{"compound": "Ta2Si", "space_group": "I4/mcm", "system": "Li substituting for Si, 1 in 8", "method": "BEEF-vdW", "substitutional energy [eV]": 2.42}